Computed values

WTeSe on Mo0.5W0.5S2 was studied in r2SCAN+rVV10 with HSE06 band edges (remark: this method failed a lab check: barrier for holes), where its hole barrier from the lower sheet into the upper equals -0.665 eV.
Within dielectric-dependent PBE0, the Hf₀.₇Y₀.₃O₁.₈₅/GaN interface (remark: a learned potential made the glass) is found to have a calculated insulator gap of 6.188 eV.
Pd₃Te₂ (010) (Cmcm) on CaHBr (001) (P4/nmm) was studied in r2SCAN+rVV10, where its shortest distance across equals 3.19 Å and its interface dipole equals 0.51 eV.
the Al₀.₅Ga₀.₅Sb/GaAs₀.₁₂₅Sb₀.₈₇₅ heterojunction, (001) orientation, at the in-plane lattice constant of GaSb was studied in HSE06+SOC, where its electron barrier from the first layer into the second equals -0.537 eV, its hole barrier from the first layer into the second equals -0.209 eV, its calculated first layer's gap equals 1.184 eV and its calculated second layer's gap equals 0.438 eV.
Ba₂PCl (101̄4) (R3̄m) on Ag₂O (100) (Pn3̄m) was studied in r2SCAN+rVV10, where its shortest distance across equals 2.37 Å and its interface dipole equals -1.01 eV.
Cu₂ZnSiS₄ (010) (Pmn2₁) on Bi₂Se₃O₁₀ (110) (C2/c) was studied in r2SCAN+rVV10, where its work of separation equals 0.23 J/m², its shortest distance across equals 2.10 Å and its interface dipole equals 0.82 eV.
AuSn (101̄0) (P6₃/mmc) on ZnAl₂O₄ (100) (Fd3̄m) was studied in r2SCAN+rVV10, where its shortest distance across equals 2.13 Å and its interface dipole equals -1.11 eV.
Within r2SCAN with HSE06 band edges, Si (111) covered by LuSi (remark: this method failed its lab check) is found to have an electron barrier of 0.41 eV and a hole barrier of 0.71 eV.